Computed values

| crystal | symmetry | theory | calculated min. direct gap [eV] | calculated band gap with SOC [eV] | D_calc [g/cc] | signed distance to the hull of all other phases (positive above) [meV per atom] |
|---|---|---|---|---|---|---|
| Li2Mo3Se4 | P1 | r2SCANh | 2.11 | 2.04 | 6.11 | -11 |